Simulation summary

crystal	space group	method	result
Al4Ni12C	P4/mmm	r2SCAN meta-GGA	Ni–C nearest-neighbor distance 1.82 angstrom; Ni–Al nearest-neighbor distance 2.45 angstrom; shortest Ni–Ni distance 2.47 angstrom
ScYCa2	P4mm	r2SCAN meta-GGA	Y–Sc nearest-neighbor distance 3.30 angstrom; Ca–Sc nearest-neighbor distance 3.55 angstrom; shortest Ca–Ca distance 3.78 angstrom
CaNH (calcium imide)	Pnma	r2SCAN meta-GGA	N–H nearest-neighbor distance 1.03 angstrom; Ca–N nearest-neighbor distance 2.30 angstrom
Mg3Li12Si4	I-43d	r2SCAN meta-GGA	shortest Li–Li distance 2.63 angstrom; Li–Si nearest-neighbor distance 2.65 angstrom; Li–Mg nearest-neighbor distance 2.78 angstrom
HfSrLi2Cl8	P-1	r2SCAN+rVV10	Li–Cl nearest-neighbor distance 2.32 angstrom; Hf–Cl nearest-neighbor distance 2.43 angstrom; Sr–Cl nearest-neighbor distance 2.83 angstrom
CuY6Sb2	P-62m	r2SCAN+rVV10	Y–Cu nearest-neighbor distance 2.87 angstrom; Y–Sb nearest-neighbor distance 3.20 angstrom
CuMnGaO4	P4122	r2SCAN+U	Mn–O nearest-neighbor distance 1.93 angstrom; Ga–O nearest-neighbor distance 1.98 angstrom; Cu–O nearest-neighbor distance 2.00 angstrom
Pt2RuNb	P4/mmm	r2SCAN meta-GGA	Nb–Ru nearest-neighbor distance 2.73 angstrom; shortest Pt–Pt distance 2.73 angstrom
Am6YO12	R-3	r2SCAN meta-GGA	Am–O nearest-neighbor distance 2.25 angstrom; Y–O nearest-neighbor distance 2.25 angstrom
PbLiF3	R3c	r2SCAN meta-GGA	Li–F nearest-neighbor distance 1.94 angstrom; Pb–F nearest-neighbor distance 2.44 angstrom
Sn2Te3	Pnma	r2SCAN+rVV10	Sn–Te nearest-neighbor distance 2.89 angstrom; shortest Te–Te distance 3.03 angstrom
SnPuRa2O6	Fm-3m	r2SCAN meta-GGA	Sn–O nearest-neighbor distance 2.08 angstrom; Pu–O nearest-neighbor distance 2.22 angstrom; Ra–O nearest-neighbor distance 3.04 angstrom
AgP2	C2/m	r2SCAN meta-GGA	shortest P–P distance 2.22 angstrom; Ag–P nearest-neighbor distance 2.55 angstrom
Mo3W2Ta4	P-3m1	r2SCAN meta-GGA	W–Mo nearest-neighbor distance 2.69 angstrom; Ta–Mo nearest-neighbor distance 2.75 angstrom
Cu2PdNb	Pmmn	r2SCAN meta-GGA	Pd–Cu nearest-neighbor distance 2.61 angstrom; Nb–Cu nearest-neighbor distance 2.66 angstrom
Sr3As2F	C2/c	r2SCAN+rVV10	Sr–F nearest-neighbor distance 2.40 angstrom; shortest As–As distance 2.58 angstrom; Sr–As nearest-neighbor distance 3.07 angstrom
Zr6PdIn2	P-62m	r2SCAN meta-GGA	Zr–Pd nearest-neighbor distance 2.73 angstrom; Zr–In nearest-neighbor distance 3.05 angstrom
Li3Mg2PuO6	C2/m	r2SCAN+U	Li–O nearest-neighbor distance 2.08 angstrom; Mg–O nearest-neighbor distance 2.10 angstrom; Pu–O nearest-neighbor distance 2.10 angstrom
CaLaPd4Al2	P-6m2	r2SCAN meta-GGA	Pd–Al nearest-neighbor distance 2.59 angstrom; Ca–Pd nearest-neighbor distance 3.04 angstrom; La–Pd nearest-neighbor distance 3.12 angstrom
Mo2Y	Fd-3m	r2SCAN meta-GGA	shortest Mo–Mo distance 2.76 angstrom; Y–Mo nearest-neighbor distance 3.23 angstrom
Nb2Sr6O11	P1	r2SCAN meta-GGA	Nb–O nearest-neighbor distance 1.87 angstrom; Sr–O nearest-neighbor distance 2.40 angstrom
In2AgCu	Imm2	r2SCAN meta-GGA	Cu–In nearest-neighbor distance 2.67 angstrom; Cu–Ag nearest-neighbor distance 2.80 angstrom
Au4Na4Rb3	Immm	r2SCAN meta-GGA	shortest Au–Au distance 2.91 angstrom; Na–Au nearest-neighbor distance 3.08 angstrom; Rb–Au nearest-neighbor distance 3.49 angstrom
CoZr3Ge2	Pnma	r2SCAN meta-GGA	Co–Ge nearest-neighbor distance 2.38 angstrom; Zr–Co nearest-neighbor distance 2.59 angstrom; Zr–Ge nearest-neighbor distance 2.77 angstrom